LiNaTe in P4/nmm, no. 129 / the relaxation of a second structure type (r²SCAN) / DFT energy gap shift ΔEg on adopting the C1_b (half-Heusler) structure: 0.16 eV / [V(half-Heusler) − V(initial)]/V(initial): 11.8 %
FeNaAs in P4/nmm, no. 129 / the relaxation of a second structure type (r²SCAN) / DFT energy gap shift ΔEg on adopting the C1_b (half-Heusler) structure: 0.15 eV / [V(half-Heusler) − V(initial)]/V(initial): 6.6 %
CdNaP in P4/nmm, no. 129 / the relaxation of a second structure type (r²SCAN) / DFT energy gap shift ΔEg on adopting the C1_b (half-Heusler) structure: -0.20 eV / [V(half-Heusler) − V(initial)]/V(initial): -2.1 %
BiPtAc in P63/mmc, no. 194 / the relaxation of a second structure type (r²SCAN) / DFT energy gap shift ΔEg on adopting the C1_b (half-Heusler) structure: 0.00 eV / [V(half-Heusler) − V(initial)]/V(initial): 5.0 %
BeLiAs in P4/nmm, no. 129 / the relaxation of a second structure type (r²SCAN) / DFT energy gap shift ΔEg on adopting the C1_b (half-Heusler) structure: -0.07 eV / [V(half-Heusler) − V(initial)]/V(initial): -0.7 %
BeLiP in P63/mmc, no. 194 / the relaxation of a second structure type (r²SCAN) / DFT energy gap shift ΔEg on adopting the C1_b (half-Heusler) structure: -0.33 eV / [V(half-Heusler) − V(initial)]/V(initial): -8.7 %
SrKAs in P4/nmm, no. 129 / the relaxation of a second structure type (r²SCAN) / DFT energy gap shift ΔEg on adopting the C1_b (half-Heusler) structure: 0.13 eV / [V(half-Heusler) − V(initial)]/V(initial): -5.2 %
AuSrP in P63/mmc, no. 194 / the relaxation of a second structure type (r²SCAN) / DFT energy gap shift ΔEg on adopting the C1_b (half-Heusler) structure: 0.00 eV / [V(half-Heusler) − V(initial)]/V(initial): 6.4 %